## Ba₅Al₅P [P6̄m2], substitutional yttrium impurity at the barium site (Y_Ba) (9-fold site), 1 in 15
r2SCAN+SOC results
energy of substitution: 0.49 eV

## LaCr₂P₂ [I4/mmm]
DFT-PBEsol results
electronic density of states near the Fermi level (within about 0.2 eV): 0.856 states/eV per atom
DOS spin polarization near EF: 32.39 %
Voigt–Reuss–Hill shear modulus: 46.89 GPa
Hill-averaged Young's modulus: 124.8 GPa
elastic stiffness coefficient c11: 179.6 GPa
elastic stiffness coefficient c12: 99.72 GPa

## ZrCl, neutral Zr vacancy in a sheet, 36-atom cell
hybrid DFT (HSE06) results
electronic density of states near the Fermi level (within about 0.4 eV): 0.281 states/eV per atom

## Mg3Sc4Rh [P4/mmm], (110) surface, 4.6 Å film
r2SCAN+D3(BJ)-ATM results
electronic density of states near the Fermi level (within about 0.2 eV): 0.910 states/eV per atom
maximum atom-resolved spin moment: 0.006 μ_B

## NaFeGe₂O₆ pyroxene, (001) facet, 7.9 Å film
PBEsol+DMFT results
remark: not the ground state
calculated band-gap energy: 3.40 eV

## Pd2CuIn4 [R-3m], (10-11) surface, 3.6 Å film
DFT (r2SCAN) results
remark: doubtful
electronic density of states near the Fermi level (within about 0.2 eV): 0.478 states/eV per atom

## CsNbP2O8 [C2/m], Cl substituting for O (site 3 of 3), 1 in 24
DFT (r2SCAN) results
net spin magnetic moment per cell: 1 μ_B
maximum atom-resolved spin moment: 0.493 μ_B

## Y₂LuScS₆ [C2/m]
SCAN results
remark: doubtful: it includes the strain energy of another functional's geometry
enthalpy of mixing ΔH_mix from the Cmcm end members YLuS₃ and YScS₃: -0.348 meV atom⁻¹

## Ga4BP5 [R3m], (11-20) surface, 7.4 Å film
hybrid DFT (HSE06) results
surface formation energy: 0.68 J m-2

## Sc₄IrAu₂In [C2/m]
HISS+SOC results
calculated band-gap energy: 0.00 eV

## GeO, sheet
hybrid DFT (HSE06) results
conduction band minimum below the vacuum level: 2.56 eV

## Cd₄Zn₄S₅Te₃ [P3m1], substitutional bromine impurity at the sulfur site (Br_S) (site 5 of 5), 1 in 15
DFT (LDA) results
remark: doubtful: it includes the strain energy of another functional's geometry
energy of substitution: 0.77 eV